According to SevenNet-l3i5 (machine-learned potential), K₂O₄Te (space group I4/mmm, no. 139) has a bulk modulus of 54 GPa.
At the PET-OMAD-S (machine-learned potential) level, As₂Ge (space group Pa-3, no. 205) shows a bulk modulus of 65 GPa.
At the rVV10 level, I₆Sr₂Zn (space group C2/m, no. 12) shows a bulk modulus of 23 GPa.
According to PBEsol, Mn₂RuTi₂ (space group R-3m, no. 166) has a bulk modulus of 206 GPa.
At the HSE06+D3(BJ) level, HfMoS₃Te (space group P3m1, no. 156) shows a bulk modulus of 54 GPa.
According to PBEsol, BaMgP₂Sr (space group Cmc2₁, no. 36) has a bulk modulus of 44 GPa.
According to MACE-MPA-0 (machine-learned potential), CaLi₂Pt (space group P4/mmm, no. 123) has a bulk modulus of 38 GPa.
At the PET-MAD-S 1.6 (machine-learned potential) level, Ca₂GaLaN (space group P4/mmm, no. 123) shows a bulk modulus of 61 GPa.